{"formula": "VZr2CN2", "sg": "No. 156", "case": "point defect v(C)^0, 24-atom cell", "xc": "PBEsol+SOC", "D(E) averaged from about 0.4 eV below to about 0.4 eV above EF [states/eV per atom]": 0.406, "net μ_spin per cell [μB]": 0.315, "maximum spin magnetic moment on a single atom [μB]": 0.608, "maximum magnitude of the site-projected orbital moment [μB]": 0.012}
{"formula": "ZrHfSe2Te2", "sg": "No. 164", "case": "point defect Sb(Se) (next to 3 Hf), 1 in 16", "xc": "HISS", "D(E) averaged from about 0.4 eV below to about 0.4 eV above EF [states/eV per atom]": 0.112}
{"formula": "Hf2S", "sg": "No. 194", "case": "point defect Mn(Hf), 1 in 16", "xc": "optPBE-vdW", "D(E) averaged from about 0.4 eV below to about 0.4 eV above EF [states/eV per atom]": 0.619, "net μ_spin per cell [μB]": 0.084, "maximum spin magnetic moment on a single atom [μB]": 0.213}
{"formula": "hexagonal Pd2Ge", "sg": "No. 189", "case": "point defect Pb(Pd) (11-fold site), 8.33% Pb", "xc": "TM", "D(E) averaged from about 0.4 eV below to about 0.4 eV above EF [states/eV per atom]": 0.334}
{"formula": "NbWTe4", "sg": "P-3m1", "case": "neutral W vacancy, 48-atom cell", "xc": "r²SCAN+rVV10", "remark": "doubtful: the cells may differ in a second way, such as a distortion that only some of them made, so their differences needn't come from the stated change", "D(E) averaged from about 0.4 eV below to about 0.4 eV above EF [states/eV per atom]": 0.562}
{"formula": "Co2Sc7Se2", "sg": "No. 44", "xc": "N12", "D(E) averaged from about 0.4 eV below to about 0.4 eV above EF [states/eV per atom]": 0.928}
{"formula": "6H-FeBaO3", "case": "point defect Re(Fe) (site 1 of 2), 1 in 6", "xc": "DFT (LDA)", "D(E) averaged from about 0.4 eV below to about 0.4 eV above EF [states/eV per atom]": 0.393, "spin polarization P close to the Fermi level [%]": -20.20, "net μ_spin per cell [μB]": 16.99, "maximum spin magnetic moment on a single atom [μB]": 3.478}
{"formula": "In4N2PSb", "sg": "No. 38", "case": "point defect As(Sb), 1 in 4", "xc": "BLYP", "D(E) averaged from about 0.4 eV below to about 0.4 eV above EF [states/eV per atom]": 0.167}
{"formula": "NiAs-type SnIr", "sg": "No. 194", "case": "point defect Ca(Sn), 2.78% Ca", "xc": "TASK", "D(E) averaged from about 0.4 eV below to about 0.4 eV above EF [states/eV per atom]": 0.355}
{"formula": "Pt2YbB", "sg": "No. 180", "case": "point defect V(B)^0, 36-atom cell", "xc": "BEEF-vdW", "D(E) averaged from about 0.4 eV below to about 0.4 eV above EF [states/eV per atom]": 0.373}
{"formula": "Ni2PdRhGe2", "sg": "No. 99", "case": "point defect V(Rh)^0, 24-atom cell", "xc": "r²SCAN+rVV10", "D(E) averaged from about 0.4 eV below to about 0.4 eV above EF [states/eV per atom]": 0.346}
{"formula": "RuTi2", "sg": "No. 139", "xc": "hybrid DFT (HSE06)", "D(E) averaged from about 0.4 eV below to about 0.4 eV above EF [states/eV per atom]": 0.723}